Within r2SCAN+rVV10 with HSE06 band edges, Pmmn Cu3Al(100) on F-43m InSb(110) (remark: this method failed a lab check: a barrier's change between two metals on one substrate) is found to have a Schottky barrier to the conduction band of -0.25 eV and a Schottky barrier to the valence band of 0.34 eV. orthorhombic chromium monoboride (010) on cubic TmAu (110) was studied in r2SCAN+rVV10, where its ideal work of separation (W_sep) equals 3.54 J m-2, its shortest distance across the interface equals 2.51 Å and its work function difference (CrB minus TmAu) equals 0.57 eV. H as an interstitial at the interface of CoSi2(001) on Si0.5Ge0.5(001) (1.62×10¹⁴ per cm²) was studied in DFT (r2SCAN) (remark: a nearly equal site gives another shift; an idealized interface; this method failed its lab check), where its Schottky barrier height for electrons equals 0.51 eV and its p-type SBH equals 0.09 eV. Within r2SCAN with HSE06 band edges, the tantalum diboride/3C-SiC (001) metal-semiconductor junction (remark: this method failed its lab check) is found to have a Schottky barrier to the conduction band of 0.47 eV and a Schottky barrier to the valence band of 1.75 eV. amorphous Mg0.8Ta0.2O1.3 on SiGe3 was studied in r2SCAN with hybrid band edges (remark: a learned potential made the glass; this method failed its lab check), where its conduction band discontinuity (Mg0.8Ta0.2O1.3 relative to SiGe3) equals 2.367 eV and its valence band discontinuity (barrier for holes) equals 2.953 eV. a-ZrO2 covered by largely disordered La3Cu, with 2 interfacial O atoms per nm² was studied in r2SCAN with HSE06 band edges (remark: a learned potential made the glass; doubtful), where its Schottky barrier to the valence band equals 4.397 eV. Fm-3m BaF2(111) on Fm-3m PrN(100) was studied in r2SCAN+rVV10 with HSE06 band edges (remark: 4f levels left out), where its band offset VBM(BaF2) − VBM(PrN) equals -6.03 eV and its band offset CBM(BaF2) − CBM(PrN) equals 2.39 eV. Within r2SCAN+rVV10, MoSeTe on BiI3 is found to have an interfacial binding energy (Eb) of 12.24 meV Å⁻², a separation between the two sheets of 3.858 Å and an interface dipole of -0.004 eV.